## polar o-phase (Pca21) HfO$_{2}$ (001) film with 3 layers of metal ions and vacuum on both sides, polar along c, F⁻ addition (positive face) paired with O-to-F exchange (negative face), 1 of each per cell, in-plane area 26 Å²
LDA on r²SCAN+rVV10 geometries results
remark: not checked against measurements
surface energy (mean of both faces, relative to the crystal and free HF and H2O at 0 K): 1.23 J/m²
energy relative to the bulk monoclinic (P21/c) phase and free HF and H2O at 0 K: 720.2 meV per cation
energy of the crystal that it was cut from relative to the bulk monoclinic (P21/c) phase: 48.6 meV per cation
energy change from the bare film (per pair of charges put on the faces, taking up HF and giving off H2O, negative if favorable): -4.313 eV
vacuum level at the polarization's positive face minus that at its negative face: -1.26 eV

## freestanding Hf$_{0.5}$Zr$_{0.5}$O$_{2}$ membrane with (101) faces and 5 cation layers, derived from the tetragonal P42/nmc polymorph, 3 HCl adsorbed on each side of the slab per 45 Å² cell, Hf and Zr on alternating planes, indexed to a 3.6 × 3.6 × 5.2 Å bulk cell
LDA on r²SCAN+rVV10 geometries results
remark: not checked against measurements; it may have no barrier to the lower form; only metastable
surface energy (mean of both faces, relative to the crystal and free HCl at 0 K): -0.27 J/m²
energy relative to the bulk monoclinic (P21/c) phase and free HCl at 0 K: 7.7 meV per cation
energy change from the bare film (per HCl taken up, negative if favorable): -1.611 eV

## isolated slab with 5 metal-atom layers built from bulk P21/c ZrO$_{2}$ in the ($\bar{1}$11) orientation, equilibrium in-plane lattice, per-area values based on the as-cut area, adsorbate-free
LDA on r²SCAN+rVV10 geometries results
remark: not checked against measurements
surface energy (mean of both faces): 1.21 J/m²
energy relative to the bulk monoclinic (P21/c) phase: 333.7 meV per cation
magnitude of the difference between its faces' vacuum levels: 0.00 eV